CsCl-type RuAl; optB88-vdW; average DOS within approximately ±0.2 eV of the Fermi level 0.809 states/eV per atom; Fermi velocity averaged over the Fermi surface 5.465 10⁵ m/s
NiAs-type NiTe [P63/mmc]; DFT (r2SCAN); average DOS within approximately ±0.2 eV of the Fermi level 0.608 states/eV per atom; Fermi velocity averaged over the Fermi surface 4.851 10⁵ m/s; G$_H$ 34.37 GPa; VRH-averaged elastic modulus E 93.08 GPa; elastic constant C$_{11}$ 168.5 GPa; elastic constant C$_{12}$ 93.61 GPa
Au [Fm-3m]; DFT (r2SCAN); average DOS within approximately ±0.2 eV of the Fermi level 0.270 states/eV per atom; Fermi velocity averaged over the Fermi surface 14.26 10⁵ m/s; G$_H$ 18.33 GPa; VRH-averaged elastic modulus E 52.90 GPa; elastic constant C$_{11}$ 168.7 GPa; elastic constant C$_{12}$ 147.0 GPa; vs experiment: shear modulus 28 GPa (fcc, 293 K), Young's modulus 77 GPa (298 K, commercially pure), C11 186 GPa (fcc), C12 162 GPa (cubic, 298 K)
rutile IrO$_2$, (001)-plane biaxial strain: +1.2%; DFT (PBEsol); average DOS within approximately ±0.2 eV of the Fermi level 0.488 states/eV per atom; Drude ħω_p (rms average over x, y and z) 3.884 eV; intraband plasma energy for polarisation parallel to the basal plane 4.203 eV; ħω_p,c 3.152 eV; orientationally averaged ρλ figure of merit 12.00 10⁻¹⁶ Ω m²; basal-plane resistivity scaling figure of merit (ρ$_{0λ}$) 10.69 10⁻¹⁶ Ω m²
WC-type MoP, at 6 gigapascals; DFT (PBE); average DOS within approximately ±0.2 eV of the Fermi level 0.388 states/eV per atom; Fermi velocity averaged over the Fermi surface 6.224 10⁵ m/s
TiTaNbAl5 [P4/mmm]; optB86b-vdW; average DOS within approximately ±0.2 eV of the Fermi level 0.361 states/eV per atom
NaCl-type ScSe; LDA (VWN); average DOS within approximately ±0.2 eV of the Fermi level 0.592 states/eV per atom; Fermi velocity averaged over the Fermi surface 6.700 10⁵ m/s
SrZn$_5$ [#191], at the lattice parameters of SrAg$_5$; DFT (PBEsol); average DOS within approximately ±0.2 eV of the Fermi level 0.427 states/eV per atom; Drude ħω_p (rms average over x, y and z) 5.686 eV; intraband plasma energy for polarisation parallel to the basal plane 5.285 eV; ħω_p,c 6.414 eV; orientationally averaged ρλ figure of merit 13.23 10⁻¹⁶ Ω m²; basal-plane resistivity scaling figure of merit (ρ$_{0λ}$) 14.88 10⁻¹⁶ Ω m²
HfZr$_2$C$_3$ [#139], at the lattice parameters of HfTa$_2$C$_3$; DFT (PBE); average DOS within approximately ±0.2 eV of the Fermi level 0.128 states/eV per atom
TaNbW$_2$ [#123]; DFT (PBE); average DOS within approximately ±0.2 eV of the Fermi level 0.705 states/eV per atom; Fermi velocity averaged over the Fermi surface 6.544 10⁵ m/s
Ti [P6/mmm]; revPBE; average DOS within approximately ±0.2 eV of the Fermi level 0.929 states/eV per atom; Fermi velocity averaged over the Fermi surface 2.334 10⁵ m/s
Pt2Cu3 [P-3m1]; WC (remark: doubtful); average DOS within approximately ±0.2 eV of the Fermi level 0.696 states/eV per atom
hcp Cd, +3% shear, axes [0001] and [11-20]; DFT (PBEsol); average DOS within approximately ±0.2 eV of the Fermi level 0.242 states/eV per atom; Fermi velocity averaged over the Fermi surface 13.02 10⁵ m/s; Drude ħω_p (rms average over x, y and z) 8.095 eV; orientationally averaged ρλ figure of merit 11.23 10⁻¹⁶ Ω m²; strain energy E$_s$ 0.711 meV/atom; shearing stress (τ) 0.358 GPa
A15 V$_3$Sn [#223]; revPBE; average DOS within approximately ±0.2 eV of the Fermi level 1.440 states/eV per atom
RuWMo$_2$ [#225], at the lattice parameters of TaWMo$_2$; DFT (PBE); average DOS within approximately ±0.2 eV of the Fermi level 1.412 states/eV per atom; Fermi velocity averaged over the Fermi surface 3.528 10⁵ m/s
delta-TiH$_2$; DFT (PBEsol); average DOS within approximately ±0.2 eV of the Fermi level 0.564 states/eV per atom; Fermi velocity averaged over the Fermi surface 1.943 10⁵ m/s